According to DFT (PBEsol), ZrSiN2O (Cc, #9) has a cell volume per atom of 15.3 A^3/atom.
According to hybrid DFT (HSE06), an ultrathin sheet of PbSe (lead selenide) (two layers, turned 180°, Pb over a hollow) (remark: doubtful) has an electron affinity (EA) of 5.65 eV.
According to rVV10, Mg3Sb2P4 (P-43m, #215) has a cell volume per atom of 26.4 A^3/atom.
According to PBEsol+D3(BJ), an ultrathin sheet of GaSe (gallium selenide) (two layers, turned 180°, Se over Se) has an electron affinity (EA) of 4.00 eV.
At the MACE-MPA-0 (machine-learned potential) level, the Au-Ag-In-Sn compound AuAgInSn (P2/m, #10) (2 + 2 superlattice) (remark: doubtful: it relaxed to a cell whose proportions differ from the given one's by over 8%) shows a cell volume per atom of 23.7 A^3/atom.
At the HSE06@PBE level, ordered Cd0.5Zn0.5S (P-4m2, #115) shows a calculated bandgap energy of 2.35 eV.
According to PET-OMAD-S (machine-learned potential), ordered In0.25Ga0.5Al0.25As0.5P0.5 (Pm, #6) (2 + 2 superlattice) has a cell volume per atom of 22.8 A^3/atom.
At the DFT (PBEsol) level, ordered SnPbSSe0.5Te0.5 (Pm, #6) (4 + 4 superlattice) shows a mean separation ⟨d⟩ between tin and its 2 closest neighbors of 2.739 Å and a mean separation ⟨d⟩ between lead and its 2 closest neighbors of 2.928 Å.